- tantalum (Ta) in Im-3m, O interstitial at the 1/2⟨111⟩ 71° mixed dislocation, slip vector 1/2⟨111⟩ on (110), line sense along ⟨111⟩, one defect per 8.5 Å of dislocation length: PBEsol shortest bond length of O at the dislocation core 2.12 Å, Loewdin partial charge of the oxygen atom at the dislocation core -0.50 e, lowest-energy site to core center distance 2.8 Å, excess Voronoi volume of the lowest-energy site, evaluated in the undecorated dislocation core 2.8 %
- gallium arsenide (GaAs) in F-43m, O substituting for As at the Ga-core vacancy-type Frank partial dislocation, b = 1/3⟨111⟩, ξ = ⟨110⟩, SF plane (111), best core geometry from the search, supercell length 16.0 Å per defect along the line: r2SCAN distance between oxygen and its closest atom in the bulk, charge +1 2.01 Å, Löwdin atomic charge on O in the bulk (q = +1) -0.67 e